Ru(0001) (clean surface), reaction imidazole → N2C3H3* + H* (by N-H scission), A = 1.01 nm², P = 10 Pa / transition-state theory on rev-vdW-DF2//r2SCAN+rVV10 (remark: this method missed its lab check on sticking probabilities; with estimated vibrations) / log10(k/s⁻¹) from the adsorbed state at 250 °C 7.6
Mo(110) (clean surface), MoF6 adsorbed on a full inhibitor layer of pyridine (bound by pyridine → C5H4N* + ½ H2; 4.6 per nm²), A = 1.54 nm², P = 10 Pa / transition-state theory on r2SCAN+rVV10 (remark: not checked against measurements; each molecule is taken to wait as the bound ion; the adsorbed precursor is ionized, so this holds only at about one per cell; with estimated vibrations) / lg θeq for molecular adsorption at 400 °C, with no reactions considered 0.0
amorphous HfO2 with 6.7 OH per nm², carrying the product of O-H* + MoO2Br2 → O-MoO2Br* + HBr, reaction MoO2Br* + H2 → MoHO2* + HBr, 1.19 nm² cell / ωB97M-V//r2SCAN+rVV10 (remark: not checked against measurements; one patch of a glass that a learned potential made) / activation barrier relative to the adsorbed state 1.47 eV / apparent activation energy relative to the separated reactants 1.31 eV / ΔEr for forming the adsorbed products from the non-interacting reactants 1.26 eV / energy of the separated products relative to the separated reactants 1.33 eV / energy of desorption of the volatile product 0.06 eV
O-covered TiN(111) (1 ML O in the sites the next N layer would occupy), 1/3 of the O carrying H, methoxo(methyl)bis(methylcyclopentadienyl)hafnium adsorbed, 1.62 nm² supercell / r2SCAN+rVV10 / adsorption-induced dipole moment per cell, positive if its positive end points away from the surface 0.12 e Å / Φ(with adsorbate) − Φ(without adsorbate) -0.13 eV / ZPVE contribution to the adsorption energy 0.05 eV / entropy of adsorption in the harmonic approximation at 250 °C and 1 bar -231 J/(mol K)
bare Cu(111), reaction Ru(PhEt)(Et-chd) → Ru(Et-chd)* + PhEt* (Ru(PhEt)(Et-chd) = (1-ethyl-1,4-cyclohexadiene)(ethylbenzene)ruthenium) at a full inhibitor layer of acetylacetone (enol) (bound by Hacac → C5H7O2* + ½ H2; 2.7 per nm²), less one molecule per cell,, 1.48 nm² cell, gas at 10 Pa / transition-state theory on rev-vdW-DF2//r2SCAN+rVV10 (remark: not checked against measurements; a by-product's leaving isn't counted; from a constrained structure, not a true saddle; the inhibitors move aside, over an unknown barrier; the product can fall back, so it assumes a further step that takes 1 s; with estimated vibrations) / log10 of the net rate per site in s⁻¹ at 150 °C, ignoring competing reactions -5.3 / log10 of the net rate per site in s⁻¹ at 250 °C, ignoring competing reactions -6.7 / log10 of the net rate per site in s⁻¹ at 350 °C, ignoring competing reactions -7.6
W(110) (clean surface), reaction C8H18O3P* + H2O → OctPO3H2 + OH* at a full inhibitor layer of octylphosphonic acid (bound by OctPO3H2 → PC8H18O3* + ½ H2; 5.4 per nm²), 1.48 nm² supercell / r2SCAN+rVV10 / Bader partial charge on the reacting H atom in the transition-state structure 0.66 e
OCH₃-terminated α-cristobalite SiO₂(101) (4.9 OCH₃/nm²), MoOCl4 adsorbed, A = 1.63 nm², P = 10 Pa / transition-state theory on ωB97M-V//r2SCAN+rVV10 (remark: not checked against measurements) / lg θeq for molecular adsorption at 250 °C, with no reactions considered -6.5
distorted cubic TaN(100), bare, reaction [C2H5O]* + HfCl4 → Cl* + [C2H5O]HfCl3 at a full inhibitor layer of ethanol (bound by EtOH → C2H5O* + ½ H2; 7.8 per nm²), A = 1.54 nm², P = 10 Pa / transition-state theory on r2SCAN+rVV10 (remark: not checked against measurements; a structure isn't fully relaxed; from a constrained structure, not a true saddle; its electronic state is in doubt; the final products' energy is unknown; the ideal slab's distortion is peculiar to this cell; with estimated vibrations) / log10 of the net rate per site in s⁻¹ at 150 °C, ignoring competing reactions -54.3 / log10 of the net rate per site in s⁻¹ at 250 °C, ignoring competing reactions -44.1 / log10 of the net rate per site in s⁻¹ at 350 °C, ignoring competing reactions -37.2